Calculated properties

Crystal & Case & Method & Remark & log10 uptake rate on W(110) minus log10 uptake rate on Si3N4 at 150 °C & log10 uptake rate on W(110) minus log10 uptake rate on Si3N4 at 250 °C & log10 uptake rate on W(110) minus log10 uptake rate on Si3N4 at 350 °C \\
\hline
bare W(110) versus amorphous Si3N4 with 4.3 NH2 and 4.3 NH per nm² & initial uptake of HfCl4 after the inhibitor 1,3-diisopropylimidazol-2-ylidene (100 Pa; a layer with a one-molecule gap in each cell wherever it stays), precursor at 10 Pa & transition-state theory on rev-vdW-DF2//r2SCAN+rVV10 (no better than guessing on published processes) & this method missed its lab check on sticking probabilities; first steps on ideal surfaces, not a film's selectivity; one patch of a glass that a learned potential made; the slab has a lower form; this approach missed its lab check on selectivity; uptake on Si3N4 may be too high; uptake on W(110) may be too high & 0.0 & 0.0 & 0.0 \\